{"formula": "Sr2Pd3Bi4", "sg": "I4/mmm", "xc": "r²SCAN+rVV10", "Sr 4d partial density of states at the Fermi level per eV per Sr atom": 0.33, "Pd 4d partial density of states at the Fermi level per eV per Pd atom": 0.25, "Bi 6s partial density of states at the Fermi level per eV per Bi atom": 0.029, "Bi 6p partial density of states at the Fermi level per eV per Bi atom": 0.46}
{"formula": "orthorhombic Zr3Zn", "sg": "Pmma", "xc": "r²SCAN", "Zr 4d partial density of states at the Fermi level per eV per Zr atom": 0.78, "Zn 3d partial density of states at the Fermi level per eV per Zn atom": 0.010}
{"formula": "YScMg4", "sg": "F-43m", "xc": "r²SCAN", "Y 4d partial density of states at the Fermi level per eV per Y atom": 1.74, "Sc 3d partial density of states at the Fermi level per eV per Sc atom": 2.39}
{"formula": "hexagonal Ti5Ga3Al", "sg": "P6_3/mcm", "xc": "r²SCAN", "Ti 3d partial density of states at the Fermi level per eV per Ti atom": 0.89, "Ga 4s partial density of states at the Fermi level per eV per Ga atom": 0.017, "Ga 4p partial density of states at the Fermi level per eV per Ga atom": 0.19, "Al 3p partial density of states at the Fermi level per eV per Al atom": 0.23}